Computed values

## Ru2TeSe3 in Pm
r2SCAN+rVV10 results
states at Fermi level with spin-orbit coupling: 0.11 per eV per atom

## CuTiZr4 in P4/mmm
r2SCAN meta-GGA results
volume: 20 Å³/atom